Relaxed structures from a DFT study of these cases:
- W on Ga's site with added H near the interface of amorphous Al2O3 on β-Ga2O3(-201)
- W on Ga's site near the interface of amorphous Al2O3 on β-Ga2O3(-201)

They can include metastable forms and reference structures, such as a clean host or a free molecule. Learned potentials proposed many of the starting structures, and made any amorphous part.

A periodic cell (Al48Ga59O162W, net moment 1 μB), relaxed in r2SCAN:
270
Lattice="10.5862 0 0 0.3246 10.5813 0 0 0 25.3893" pbc="T T T"
Al 0.46 9.922 0.031
Ga 5.971 8.673 0.128
Ga 3.683 6.646 0.22
Ga 9.879 2.241 0.349
Ga 7.828 0.136 0.419
Ga 1.694 4.222 0.454
O 3.385 4.844 0.81
O 5.452 6.932 0.777
O 7.61 9.065 1.027
O 0.986 2.655 1.079
O 0.404 5.505 1.062
O 4.767 9.945 1.093
O 9.59 0.46 1.174
O 3.884 1.901 1.233
O 6.209 4.011 1.151
O 8.393 6.126 1.152
O 6.655 1.428 1.252
O 2.611 7.687 1.27
O 10.493 8.485 1.298
O 1.85 10.421 1.305
O 8.813 3.38 1.394
Ga 6.463 5.875 2.016
Ga 4.348 3.753 2.082
Ga 2.084 1.591 2.228
Ga 1.046 7.179 2.239
Ga 8.697 8.014 2.18
Ga 3.216 9.266 2.162
Ga 5.072 0.784 2.417
Ga 7.276 2.891 2.477
Ga 9.388 4.94 2.472
Ga 10.849 10.104 2.627
O 2.768 3.204 3.15
O 4.947 5.3 3.119
O 7.128 7.35 3.146
O 9.904 6.709 3.248
O 3.323 0.374 3.289
O 5.512 2.517 3.325
O 7.674 4.63 3.349
O 2.081 6.025 3.418
O 4.295 8.18 3.406
O 1.499 8.823 3.397
O 9.266 9.436 3.447
O 0.636 1.068 3.482
O 6.463 10.245 3.498
O 8.333 1.757 3.588
O 10.53 3.922 3.559
Ga 3.794 6.488 3.953
Ga 5.995 8.524 4.01
Ga 7.801 0.092 4.147
Ga 10.017 2.258 4.142
Ga 1.669 4.352 4.065
Ga 3.205 0.519 5.147
Ga 9.764 6.884 5.121
Ga 5.39 2.647 5.185
Ga 7.572 4.769 5.199
Ga 1.393 8.953 5.238
O 4.905 0.958 5.714
O 9.277 5.21 5.728
O 0.858 7.28 5.742
O 7.085 3.084 5.752
O 3.076 9.433 5.753
O 4.236 3.844 5.932
O 1.504 4.491 5.931
O 6.422 5.964 5.938
O 3.676 6.608 5.862
O 8.618 8.058 5.938
O 5.872 8.708 5.893
O 7.698 0.26 5.988
O 2.074 1.718 5.953
O 9.88 2.391 5.989
O 10.805 10.167 5.972
Ga 4.868 5.383 6.929
Ga 1.915 6.235 6.948
Ga 7.067 7.491 6.947
Ga 4.113 8.348 6.933
Ga 0.514 1.138 6.968
Ga 8.123 2.026 7.001
Ga 2.693 3.252 6.959
Ga 10.307 4.146 6.977
Ga 9.243 9.59 6.971
Ga 6.269 10.48 6.962
O 9.331 0.776 7.997
O 6.569 1.438 8.006
O 0.933 2.901 7.983
O 8.756 3.566 8.019
O 3.126 5.025 7.98
O 0.374 5.656 8.019
O 5.293 7.122 7.973
O 2.544 7.775 7.97
O 7.473 9.228 7.983
O 4.735 9.883 7.981
O 1.547 0.08 8.217
O 3.736 2.198 8.206
O 5.899 4.335 8.224
O 8.093 6.434 8.221
O 10.271 8.533 8.221
Ga 3.255 0.506 8.734
Ga 1.388 8.971 8.741
Ga 5.425 2.645 8.766
Ga 7.598 4.761 8.783
Ga 9.793 6.851 8.78
Ga 9.205 0.919 9.845
Ga 0.798 3.054 9.832
Ga 3.002 5.154 9.834
Ga 5.192 7.261 9.829
Ga 7.359 9.373 9.837
O 0.309 1.375 10.423
O 2.499 3.475 10.396
O 6.874 7.699 10.443
O 9.041 9.825 10.433
O 4.676 5.608 10.478
O 5.88 0.012 10.6
O 3.13 0.641 10.608
O 8.061 2.127 10.643
O 5.314 2.783 10.643
O 4.035 8.457 10.619
O 1.253 9.107 10.619
O 10.25 4.251 10.653
O 7.502 4.9 10.669
O 1.888 6.331 10.732
O 9.691 7 10.663
Ga 1.351 0.288 11.618
Ga 6.502 1.535 11.632
Ga 3.53 2.365 11.592
Ga 5.761 4.517 11.649
Ga 2.46 7.939 11.614
Ga 4.667 10.005 11.606
Ga 8.7 3.661 11.652
Ga 0.281 5.779 11.688
Ga 7.928 6.64 11.691
Ga 10.092 8.746 11.655
O 2.01 1.79 12.65
O 4.114 3.922 12.619
O 10.72 10.282 12.648
O 4.742 1.184 12.704
O 6.929 3.313 12.742
O 6.362 6.056 12.71
O 8.558 8.173 12.689
O 2.879 9.629 12.66
O 1.368 4.632 12.846
O 9.155 5.419 12.781
O 0.709 7.528 12.796
O 5.739 8.982 12.831
O 7.537 0.486 12.855
O 9.725 2.599 12.863
O 3.54 7.012 12.985
Ga 9.24 0.912 13.356
Ga 0.842 2.96 13.405
Ga 7.426 9.388 13.423
W 3.085 5.257 13.525
Ga 5.307 7.343 13.451
Al 2.78 9.737 14.431
Al 4.656 1.217 14.502
Al 6.873 3.391 14.536
Al 9.135 5.495 14.598
Al 0.544 7.651 14.604
O 4.438 10.162 14.941
O 6.277 1.775 15.013
O 1.29 0.259 15.148
O 8.528 3.882 15.087
O 0.193 5.967 15.126
O 9.087 0.998 15.199
O 0.751 2.952 15.243
O 5.625 4.543 15.22
O 2.153 8.235 15.168
O 8.01 6.679 15.323
O 5.335 7.381 15.307
O 7.263 9.501 15.266
O 3.518 2.335 15.355
O 2.877 5.1 15.379
O 9.977 8.761 15.409
Al 6.433 6.088 15.947
Al 1.844 1.721 16.03
Al 7.293 0.683 16.126
Al 9.621 2.731 16.221
Al 4.086 3.858 16.18
Al 5.554 9.066 16.166
Al 10.492 10.363 16.184
Al 8.454 8.301 16.442
Al 1.292 5.152 16.526
Al 2.325 8.316 16.981
O 5.633 0.129 17.067
O 0.109 1.388 17.131
O 7.961 2.261 17.075
O 10.44 4.175 17.219
O 8.716 10.204 17.242
O 6.736 8.069 17.339
O 3.94 9.046 17.257
O 6.924 5.233 17.402
O 1.486 6.783 17.364
O 2.624 4.14 17.463
O 1.031 9.471 17.455
O 2.602 1.037 17.555
O 5.082 3.504 17.709
O 9.301 7.184 17.713
Al 4.084 0.133 17.929
Al 6.974 3.391 18.124
Al 1.069 0.435 18.303
Al 8.201 5.933 18.377
Al 0.315 7.413 18.715
Al 7.79 0.521 18.833
Al 3.786 4.101 18.767
Al 10.192 4.086 18.958
O 8.441 4.244 19.015
Al 6.613 8.259 19.121
O 6.62 1.893 19.178
O 10.692 5.733 19.569
O 2.09 7.898 19.623
O 4.361 0.432 19.672
O 4.155 5.557 19.668
O 7.468 6.796 19.729
O 4.908 8.333 19.709
O 7.538 9.617 19.709
O 9.148 0.677 19.887
O 0.459 2.856 19.87
O 10.289 8.578 19.93
O 1.168 0.16 19.967
O 3.471 2.917 20.027
Al 3.594 7.171 20.128
Al 5.207 2.05 20.29
Al 1.926 3.052 20.847
Al 4.407 9.703 20.806
Al 10.523 1.256 20.919
Al 1.222 9.092 20.867
Al 9.048 9.592 20.882
O 5.803 3.709 20.961
Al 5.023 5.289 21.348
Al 0.319 5.81 21.322
Al 7.979 6.485 21.405
O 1.657 4.647 21.681
O 9.233 5.225 21.836
O 4.084 6.852 21.805
O 2.911 9.411 21.773
O 8.638 8.021 21.932
O 10.594 10.224 21.925
O 5.392 1.461 21.98
O 1.561 1.802 21.971
O 0.902 7.319 22.001
O 6.401 6.225 22.082
O 5.55 9.302 22.079
O 9.489 2.196 22.233
O 8.14 10.547 22.309
Al 6.159 0.055 22.75
Al 5.603 3.121 22.77
O 4.285 4.393 22.765
Al 5.481 7.633 22.836
Al 8.886 3.719 22.9
Al 9.252 0.637 23.226
Al 2.646 4.745 23.184
O 7.189 3.69 23.487
Al 3.101 9.398 23.567
Al 1.736 1.703 23.696
Al 0.979 7.359 23.739
Al 8.624 8.27 23.688
O 6.915 7.948 23.994
O 3.057 0.518 24.103
O 2.062 3.39 24.157
O 2.194 6.125 24.209
O 9.866 7.022 24.235
O 4.267 8.15 24.185
O 1.521 8.943 24.258
O 0.232 1.011 24.359
O 5.271 2.403 24.408
O 9.757 4.133 24.398
O 9.409 9.713 24.399
O 6.203 10.484 24.499
O 8.26 1.656 24.667
Al 4.493 0.955 25.151
Al 6.821 2.866 25.152
Al 9.586 5.637 25.295

A periodic cell (Al48Ga59O162W, charge +1), relaxed in r2SCAN:
270
Lattice="10.5862 0 0 0.3246 10.5813 0 0 0 25.3893" pbc="T T T"
Al 0.454 9.922 0.03
Ga 5.968 8.671 0.129
Ga 3.679 6.647 0.217
Ga 7.825 0.131 0.422
Ga 9.877 2.24 0.35
Ga 1.69 4.222 0.453
O 3.379 4.845 0.823
O 5.448 6.931 0.786
O 7.602 9.065 1.041
O 0.984 2.657 1.091
O 0.396 5.503 1.073
O 4.764 9.942 1.106
O 9.588 0.456 1.182
O 3.883 1.901 1.243
O 6.209 4.007 1.16
O 8.389 6.124 1.164
O 6.653 1.422 1.267
O 2.613 7.682 1.284
O 10.491 8.479 1.307
O 1.849 10.418 1.315
O 8.822 3.374 1.413
Ga 6.464 5.873 2.016
Ga 4.347 3.751 2.085
Ga 2.085 1.589 2.231
Ga 1.045 7.175 2.242
Ga 8.697 8.012 2.182
Ga 3.217 9.264 2.164
Ga 5.077 0.781 2.417
Ga 7.279 2.887 2.479
Ga 9.393 4.935 2.474
Ga 10.852 10.101 2.629
O 4.95 5.296 3.13
O 2.774 3.198 3.167
O 7.131 7.345 3.157
O 3.327 0.374 3.299
O 5.516 2.514 3.336
O 9.906 6.704 3.258
O 7.678 4.625 3.357
O 2.081 6.022 3.429
O 4.296 8.18 3.419
O 1.5 8.82 3.405
O 0.64 1.063 3.493
O 9.27 9.431 3.456
O 6.463 10.247 3.515
O 8.334 1.758 3.604
O 10.532 3.922 3.574
Ga 3.795 6.486 3.948
Ga 5.999 8.523 4.007
Ga 7.808 0.088 4.147
Ga 10.022 2.255 4.142
Ga 1.672 4.348 4.067
Ga 3.217 0.515 5.15
Ga 9.777 6.874 5.126
Ga 5.403 2.64 5.189
Ga 7.583 4.762 5.2
Ga 1.406 8.946 5.243
O 4.914 0.955 5.729
O 9.285 5.202 5.734
O 0.87 7.273 5.746
O 7.095 3.08 5.764
O 3.089 9.429 5.756
O 4.254 3.832 5.949
O 1.517 4.482 5.936
O 6.436 5.954 5.948
O 3.688 6.599 5.863
O 8.633 8.05 5.943
O 5.885 8.699 5.896
O 7.714 0.251 5.991
O 2.091 1.709 5.969
O 9.9 2.384 5.995
O 10.819 10.159 5.979
Ga 4.877 5.38 6.933
Ga 7.082 7.484 6.948
Ga 4.125 8.34 6.93
Ga 0.53 1.127 6.975
Ga 8.142 2.014 6.999
Ga 2.706 3.248 6.968
Ga 10.323 4.138 6.976
Ga 1.924 6.23 6.952
Ga 9.262 9.579 6.975
Ga 6.287 10.468 6.958
O 9.35 0.772 7.999
O 6.589 1.426 8.008
O 0.956 2.901 7.998
O 8.777 3.553 8.021
O 3.136 5.02 7.983
O 0.377 5.65 8.009
O 5.302 7.114 7.976
O 2.557 7.775 7.958
O 7.488 9.222 7.981
O 4.754 9.873 7.982
O 1.563 0.062 8.216
O 3.745 2.19 8.22
O 5.919 4.327 8.221
O 8.115 6.428 8.212
O 10.293 8.523 8.223
Ga 3.268 0.49 8.725
Ga 5.442 2.636 8.747
Ga 7.62 4.757 8.762
Ga 9.811 6.846 8.789
Ga 1.406 8.956 8.763
Ga 9.237 0.919 9.847
Ga 0.84 3.054 9.848
Ga 3.003 5.174 9.839
Ga 5.199 7.252 9.833
Ga 7.376 9.365 9.835
O 0.344 1.373 10.409
O 2.542 3.489 10.426
O 6.886 7.689 10.418
O 9.057 9.826 10.415
O 4.696 5.583 10.459
O 3.152 0.617 10.599
O 5.35 2.764 10.623
O 7.551 4.888 10.642
O 1.835 6.377 10.593
O 4.03 8.427 10.623
O 1.266 9.115 10.628
O 6.221 10.565 10.618
O 8.105 2.12 10.663
O 10.314 4.251 10.689
O 9.685 7.003 10.66
Ga 3.575 2.31 11.543
Ga 1.362 0.294 11.636
Ga 6.536 1.516 11.633
Ga 5.848 4.52 11.583
Ga 2.442 7.892 11.628
Ga 4.673 9.959 11.621
Ga 8.75 3.668 11.671
Ga 0.322 5.822 11.69
Ga 7.938 6.659 11.697
Ga 10.09 8.768 11.665
O 2.031 1.85 12.616
O 4.27 3.84 12.641
O 10.718 10.316 12.633
O 4.755 1.165 12.689
O 6.966 3.315 12.726
O 6.359 6.059 12.665
O 8.54 8.197 12.669
O 2.886 9.623 12.664
O 9.165 5.428 12.778
O 0.675 7.565 12.782
O 5.686 8.898 12.844
O 7.545 0.473 12.866
O 9.797 2.634 12.877
O 1.491 4.814 12.883
O 3.409 6.824 12.907
Ga 9.254 0.952 13.356
Ga 0.925 3.097 13.389
Ga 5.148 7.232 13.423
Ga 7.371 9.367 13.416
W 3.305 4.989 13.672
Al 2.773 9.757 14.435
Al 4.647 1.246 14.487
Al 6.849 3.421 14.519
Al 9.117 5.515 14.597
Al 0.552 7.651 14.599
O 4.425 10.205 14.94
O 6.258 1.809 15.008
O 1.28 0.295 15.118
O 8.496 3.905 15.082
O 10.762 5.974 15.132
O 9.081 1.026 15.194
O 0.762 3.02 15.232
O 5.535 4.575 15.171
O 2.152 8.253 15.163
O 3.502 2.404 15.308
O 7.989 6.705 15.302
O 5.297 7.409 15.277
O 7.245 9.519 15.255
O 2.9 5.169 15.443
O 9.977 8.771 15.396
Al 6.405 6.155 15.948
Al 1.816 1.752 16.015
Al 7.281 0.697 16.116
Al 5.535 9.084 16.14
Al 9.599 2.749 16.212
Al 10.486 10.376 16.172
Al 4.075 3.852 16.252
Al 8.451 8.314 16.426
Al 1.25 5.16 16.541
Al 2.314 8.326 16.98
O 5.629 0.138 17.061
O 0.114 1.416 17.108
O 7.947 2.268 17.07
O 10.406 4.185 17.225
O 3.931 9.06 17.247
O 8.707 10.21 17.227
O 6.71 8.048 17.312
O 6.907 5.226 17.356
O 1.465 6.794 17.363
O 1.032 9.501 17.435
O 2.608 1.063 17.526
O 2.6 4.125 17.481
O 5.067 3.512 17.739
O 9.282 7.187 17.703
Al 4.078 0.141 17.921
Al 6.965 3.387 18.131
Al 1.073 0.46 18.287
Al 8.171 5.936 18.35
Al 0.294 7.408 18.718
Al 7.771 0.515 18.827
Al 3.756 4.102 18.799
Al 10.161 4.09 18.967
O 8.41 4.255 19.01
Al 6.59 8.254 19.104
O 6.606 1.891 19.177
O 10.676 5.733 19.571
O 2.075 7.905 19.617
O 4.348 0.436 19.667
O 4.131 5.561 19.68
O 7.442 6.789 19.711
O 4.891 8.333 19.707
O 7.521 9.608 19.693
O 9.123 0.674 19.888
O 0.433 2.86 19.875
O 10.276 8.583 19.923
O 1.151 0.173 19.951
O 3.448 2.91 20.044
Al 3.574 7.178 20.138
Al 5.196 2.047 20.294
Al 4.397 9.707 20.802
Al 10.5 1.256 20.914
Al 1.899 3.049 20.856
Al 1.21 9.103 20.854
Al 9.031 9.588 20.875
O 5.783 3.709 20.961
Al 0.303 5.81 21.326
Al 5.008 5.292 21.355
Al 7.963 6.479 21.389
O 1.639 4.645 21.687
O 9.217 5.22 21.834
O 4.07 6.856 21.814
O 2.897 9.415 21.768
O 8.626 8.013 21.92
O 10.582 10.223 21.92
O 5.383 1.46 21.984
O 1.538 1.796 21.975
O 0.892 7.316 22.001
O 6.389 6.227 22.078
O 5.531 9.304 22.084
O 9.471 2.192 22.237
O 8.129 10.533 22.315
Al 6.147 0.053 22.755
Al 5.59 3.122 22.772
O 4.275 4.397 22.774
Al 5.472 7.633 22.836
Al 8.873 3.719 22.903
Al 9.243 0.632 23.224
Al 2.634 4.745 23.186
O 7.176 3.688 23.491
Al 3.093 9.395 23.562
Al 1.726 1.7 23.697
Al 0.971 7.358 23.738
Al 8.616 8.271 23.675
O 6.908 7.949 23.994
O 3.047 0.514 24.108
O 2.053 3.389 24.161
O 2.183 6.121 24.221
O 9.857 7.023 24.237
O 4.259 8.146 24.194
O 1.515 8.941 24.263
O 0.223 1.011 24.366
O 5.26 2.402 24.415
O 9.744 4.13 24.407
O 9.4 9.71 24.403
O 6.194 10.483 24.508
O 8.25 1.657 24.679
Al 6.811 2.864 25.148
Al 4.481 0.954 25.151
Al 9.579 5.64 25.297

A periodic cell (Al48Ga59O162W, charge +2, net moment 1 μB), relaxed in r2SCAN:
270
Lattice="10.5862 0 0 0.3246 10.5813 0 0 0 25.3893" pbc="T T T"
Al 0.46 9.931 0.029
Ga 5.973 8.675 0.13
Ga 3.684 6.651 0.215
Ga 9.883 2.25 0.349
Ga 7.83 0.138 0.42
Ga 1.694 4.229 0.447
O 3.381 4.852 0.829
O 5.449 6.938 0.794
O 7.604 9.073 1.046
O 0.987 2.668 1.098
O 0.4 5.51 1.077
O 4.768 9.945 1.106
O 9.592 0.464 1.184
O 3.886 1.906 1.241
O 6.213 4.013 1.159
O 8.392 6.13 1.165
O 6.655 1.426 1.268
O 2.617 7.683 1.286
O 10.491 8.485 1.31
O 1.852 10.424 1.316
O 8.827 3.378 1.419
Ga 6.466 5.876 2.014
Ga 4.348 3.754 2.082
Ga 2.086 1.593 2.228
Ga 1.045 7.176 2.233
Ga 8.698 8.015 2.179
Ga 3.219 9.268 2.156
Ga 5.079 0.784 2.409
Ga 7.279 2.891 2.473
Ga 9.395 4.938 2.471
Ga 10.851 10.105 2.625
O 4.952 5.298 3.135
O 2.778 3.198 3.176
O 7.133 7.348 3.162
O 3.327 0.375 3.297
O 5.516 2.517 3.334
O 9.905 6.707 3.258
O 7.679 4.629 3.358
O 2.074 6.031 3.44
O 4.288 8.188 3.429
O 1.498 8.823 3.403
O 0.642 1.064 3.498
O 9.272 9.434 3.463
O 6.455 10.255 3.523
O 8.327 1.767 3.612
O 10.526 3.932 3.587
Ga 3.792 6.489 3.938
Ga 5.996 8.527 3.997
Ga 7.804 0.093 4.137
Ga 10.019 2.258 4.132
Ga 1.67 4.351 4.06
Ga 3.208 0.511 5.14
Ga 9.769 6.88 5.115
Ga 5.396 2.64 5.18
Ga 7.58 4.763 5.194
Ga 1.394 8.949 5.231
O 4.897 0.963 5.741
O 7.08 3.089 5.776
O 9.274 5.216 5.753
O 0.853 7.285 5.765
O 3.068 9.436 5.777
O 1.511 4.486 5.939
O 6.43 5.952 5.95
O 3.677 6.6 5.867
O 8.625 8.049 5.948
O 5.872 8.702 5.894
O 7.7 0.256 5.988
O 2.085 1.705 5.973
O 9.89 2.389 5.992
O 4.247 3.829 5.954
O 10.811 10.159 5.983
Ga 4.874 5.376 6.921
Ga 1.92 6.228 6.938
Ga 7.068 7.488 6.933
Ga 4.116 8.336 6.922
Ga 0.517 1.132 6.96
Ga 8.13 2.018 6.991
Ga 2.699 3.242 6.955
Ga 10.317 4.139 6.969
Ga 9.243 9.588 6.958
Ga 6.273 10.469 6.95
O 9.334 0.776 7.996
O 6.579 1.425 8.016
O 0.943 2.9 7.992
O 8.772 3.554 8.027
O 3.127 5.017 7.984
O 0.383 5.649 8.034
O 5.292 7.113 7.971
O 2.551 7.758 7.987
O 7.473 9.225 7.98
O 4.745 9.865 7.991
O 1.544 0.078 8.227
O 3.728 2.199 8.237
O 5.9 4.331 8.235
O 8.087 6.436 8.222
O 10.267 8.54 8.224
Ga 3.26 0.491 8.709
Ga 5.432 2.635 8.748
Ga 9.789 6.854 8.744
Ga 1.388 8.966 8.721
Ga 7.607 4.754 8.753
Ga 9.201 0.921 9.835
Ga 0.808 3.037 9.83
Ga 3.02 5.133 9.821
Ga 5.197 7.253 9.816
Ga 7.355 9.378 9.824
O 0.307 1.365 10.421
O 2.502 3.473 10.433
O 6.873 7.703 10.43
O 9.034 9.83 10.424
O 4.691 5.595 10.46
O 5.869 -0.001 10.607
O 3.132 0.602 10.595
O 8.053 2.122 10.64
O 5.305 2.786 10.641
O 7.529 4.896 10.644
O 9.695 7.005 10.637
O 4.029 8.408 10.646
O 1.253 9.079 10.607
O 10.274 4.231 10.674
O 1.923 6.259 10.815
Ga 3.549 2.309 11.538
Ga 1.35 0.262 11.598
Ga 6.502 1.524 11.636
Ga 5.817 4.525 11.589
Ga 2.444 7.924 11.629
Ga 10.083 8.752 11.634
Ga 4.668 9.963 11.608
Ga 8.706 3.646 11.65
Ga 0.237 5.792 11.666
Ga 7.927 6.652 11.673
O 2.023 1.782 12.614
O 4.109 4.003 12.606
O 10.721 10.27 12.633
O 4.732 1.205 12.691
O 6.919 3.321 12.727
O 6.372 6.05 12.679
O 8.56 8.173 12.672
O 2.88 9.592 12.658
O 7.523 0.461 12.844
O 9.161 5.423 12.762
O 0.725 7.508 12.793
O 5.73 8.941 12.834
O 9.712 2.559 12.852
O 1.31 4.59 12.923
O 3.569 6.883 13.01
Ga 9.22 0.873 13.364
Ga 0.814 2.845 13.44
W 2.976 5.184 13.429
Ga 7.416 9.368 13.435
Ga 5.333 7.304 13.491
Al 2.782 9.752 14.438
Al 4.657 1.227 14.503
Al 6.879 3.406 14.537
Al 9.127 5.511 14.593
Al 0.541 7.674 14.617
O 4.442 10.173 14.92
O 6.277 1.787 14.992
O 1.295 0.298 15.112
O 8.539 3.893 15.062
O 0.192 5.979 15.112
O 9.081 1 15.194
O 5.63 4.563 15.211
O 2.872 5.143 15.244
O 2.154 8.252 15.165
O 3.514 2.362 15.324
O 0.755 2.972 15.252
O 7.999 6.692 15.304
O 5.327 7.384 15.324
O 7.256 9.504 15.266
O 9.967 8.777 15.405
Al 1.844 1.731 16.038
Al 6.439 6.111 15.98
Al 7.278 0.703 16.138
Al 9.61 2.747 16.234
Al 4.119 3.865 16.157
Al 5.548 9.08 16.177
Al 10.468 10.377 16.206
Al 1.255 5.186 16.535
Al 8.45 8.314 16.458
O 7.951 2.289 17.047
Al 2.32 8.34 16.996
O 5.623 0.149 17.052
O 0.103 1.406 17.123
O 10.443 4.186 17.225
O 3.936 9.071 17.247
O 8.707 10.219 17.244
O 1.469 6.806 17.346
O 6.729 8.07 17.339
O 2.672 4.222 17.373
O 6.934 5.236 17.409
O 1.031 9.506 17.44
O 2.601 1.065 17.553
O 5.087 3.506 17.69
O 9.297 7.187 17.71
Al 4.082 0.153 17.937
Al 6.975 3.394 18.131
Al 1.062 0.462 18.312
Al 8.208 5.933 18.395
Al 3.79 4.125 18.741
Al 0.31 7.414 18.73
Al 7.786 0.514 18.86
Al 10.188 4.085 18.972
O 8.442 4.239 19.018
Al 6.607 8.255 19.133
O 6.62 1.892 19.168
O 10.689 5.734 19.569
O 2.085 7.904 19.6
O 4.359 0.444 19.674
O 4.154 5.572 19.652
O 7.468 6.796 19.736
O 4.901 8.345 19.706
O 7.537 9.612 19.716
O 9.154 0.679 19.891
O 0.469 2.85 19.858
O 10.287 8.583 19.933
O 1.172 0.161 19.969
O 3.46 2.933 19.987
Al 3.588 7.182 20.127
Al 5.205 2.058 20.286
Al 1.932 3.057 20.843
Al 4.406 9.713 20.811
Al 10.529 1.257 20.929
O 5.796 3.714 20.947
Al 1.222 9.097 20.87
Al 9.049 9.589 20.896
Al 5.018 5.295 21.342
Al 0.318 5.813 21.328
Al 7.977 6.485 21.417
O 1.654 4.649 21.679
O 9.235 5.226 21.841
O 4.08 6.855 21.802
O 2.909 9.409 21.772
O 8.64 8.021 21.938
O 10.596 10.226 21.932
O 5.391 1.466 21.976
O 1.568 1.806 21.967
O 0.907 7.323 21.999
O 6.396 6.226 22.085
O 5.544 9.306 22.087
O 9.495 2.199 22.239
O 8.14 10.549 22.316
Al 6.157 0.061 22.754
Al 5.601 3.126 22.764
O 4.28 4.393 22.757
Al 5.479 7.633 22.838
Al 8.888 3.722 22.905
Al 9.252 0.642 23.229
Al 2.644 4.747 23.181
O 7.187 3.693 23.484
Al 3.101 9.398 23.568
Al 1.738 1.706 23.693
Al 0.98 7.363 23.739
Al 8.624 8.275 23.692
O 6.915 7.95 24.001
O 3.055 0.518 24.106
O 2.061 3.394 24.16
O 2.191 6.122 24.219
O 9.868 7.027 24.241
O 4.264 8.144 24.194
O 1.522 8.944 24.266
O 0.234 1.018 24.367
O 5.268 2.411 24.41
O 9.753 4.132 24.415
O 9.405 9.72 24.409
O 6.202 10.49 24.508
O 8.258 1.666 24.68
Al 4.489 0.963 25.146
Al 6.818 2.873 25.142
Al 9.585 5.645 25.298
